Simulation summary

crystal; symmetry; method; remark; maximum on-site magnetic moment [μB]; saturation magnetization [T]; magnitude of the spin polarisation of the Fermi-level density of states [%]; E(lowest non-FM order) − E(FM) [meV per magnetic atom]
Cs2Ge15Ni33; P-3m1, No. 164; r2SCAN+rVV10; the magnetic order is undecided; 0.07; 0.02; 31; 1